Calculated properties

Crystal & Symmetry & Method & Orientationally averaged electronic relative permittivity ε$_{r}$,∞ & Long-wavelength refractive index n$_{∞}$ averaged over polarisation directions \\
\hline
KAl$_{2}$F$_{7}$ & Cmmm, No. 65 & r2SCAN+D3(BJ)-ATM & 2.060 & 1.435 \\